Computed values

compound  case  functional  remark  result
gas-phase ligand exchange Cu(acac)2 + AlH(CH3)2 → CuH(acac) + Al(acac)(CH3)2  acac: acetylacetonate  ωB97X-D3(BJ)  -  transition-state entropy at 298 K and 1 bar (relative to the separated reactants, doublet path, step 2 of 2) -187.2 J/(mol K); zero-point contribution to the transition-state enthalpy (relative to the separated reactants, doublet path, step 2 of 2) 8.6 kJ/mol
gas-phase oxidative addition Ru(chd)(CO)2 + H2 → RuH2(chd)(CO)2  chd: 1,3-cyclohexadiene  ωB97X-D3(BJ)  -  TS entropy at 298 K and 1 bar relative to separated reactants (singlet pathway, step 2 of 2) -132.1 J/(mol K); ZPE contribution to ΔH‡ referenced to infinitely separated reactants (singlet channel, step 2 of 2) 13.0 kJ/mol
gas-phase silylation reaction MoO₂Br₂ + Si₂H₆ → MoO₂(SiH₃)Br + SiH₃Br  -  ωB97X-D3(BJ)  -  transition-state entropy at 298 K and 1 bar (relative to the separated reactants, singlet path) -170.1 J/(mol K); zero-point contribution to the transition-state enthalpy (relative to the separated reactants, singlet path) 7.8 kJ/mol
gas-phase ligand exchange MoH2Cp2 + AlH3 → MoH3Cp + AlH2Cp  -  ωB97X-D3(BJ)  -  TS entropy at 298 K and 1 bar relative to separated reactants (singlet pathway, step 2 of 2) -159.4 J/(mol K); ZPE contribution to ΔH‡ referenced to infinitely separated reactants (singlet channel, step 2 of 2) 10.5 kJ/mol
the gas-phase silylation Rh(CH2CHCH2)(CO)2 + SiH4 → Rh(SiH3)(CO)2 + CH3CHCH2  -  ωB97X-D3(BJ)  -  TS entropy at 298 K and 1 bar relative to separated reactants (singlet pathway, step 1 of 2) -141.7 J/(mol K); ZPE contribution to ΔH‡ referenced to infinitely separated reactants (singlet channel, step 1 of 2) 5.4 kJ/mol
MoOF₄ + SiCl₃ → MoOF₃ + SiCl₃F (abstraction, gas phase)  -  ωB97X-D3(BJ)  -  transition-state entropy at 298 K and 1 bar (relative to the separated reactants, doublet path) -165.6 J/(mol K); zero-point contribution to the transition-state enthalpy (relative to the separated reactants, doublet path) 0.1 kJ/mol
vapor-phase conversion of RhCl₃ and BH₃ into RhHCl₂ and BH₂Cl by exchange of ligands  -  ωB97X-D3(BJ)  a ground state's spin is unsure  transition-state entropy at 298 K and 1 bar (relative to the separated reactants, triplet path) -134.1 J/(mol K); zero-point contribution to the transition-state enthalpy (relative to the separated reactants, triplet path) 9.1 kJ/mol
vapor-phase conversion of RhCl(CO)₂ and AlH₃ into RhH(CO)₂ and AlH₂Cl by exchange of ligands  -  ωB97X-D3(BJ)  -  TS entropy at 298 K and 1 bar relative to separated reactants (singlet pathway, step 2 of 2) -161.6 J/(mol K); ZPE contribution to ΔH‡ referenced to infinitely separated reactants (singlet channel, step 2 of 2) 10.9 kJ/mol